First-principles data

According to DFT (PBEsol), Hf3Te2 (I4/mmm) (ε = +4.5% along [100], all other strain components zero) has a density of states within about 0.2 eV of the Fermi level of 0.532 states/eV per atom. According to r2SCAN-L, YTiN2 (R-3m) has a density of states within about 0.2 eV of the Fermi level of 0.345 states/eV per atom and a mean Fermi velocity of 5.453 10⁵ m/s. At the v2-sregTM level, TaWSe2Te2 (P3m1) (-1% biaxial strain in the (0001) plane) shows a density of states within about 0.2 eV of the Fermi level of 0.498 states/eV per atom. At the DFT (LDA) level, HfZrCo2Zn (Imm2) (ε = +2.25% along [010], all other strain components zero) shows a density of states within about 0.2 eV of the Fermi level of 0.899 states/eV per atom. At the SOGGA11 level, CaScZn4 (Pmmm) shows a density of states within about 0.2 eV of the Fermi level of 0.620 states/eV per atom. At the DFT (PBEsol) level, WC-type niobium nitride (uniaxial strain ∥ [11-20]: -2%) shows a density of states within about 0.2 eV of the Fermi level of 0.113 states/eV per atom, an energy relative to the unstrained cell of 7.372 meV/atom and a uniaxial stress, positive in tension of -11.06 GPa. According to DFT (PBEsol), HfVCS (P-6m2) (fixed HfNbCS cell) has a density of states within about 0.2 eV of the Fermi level of 0.524 states/eV per atom. According to HSE12s, half-Heusler MgPtSb (F-43m) has a density of states within about 0.2 eV of the Fermi level of 0.350 states/eV per atom and a mean Fermi velocity of 9.532 10⁵ m/s.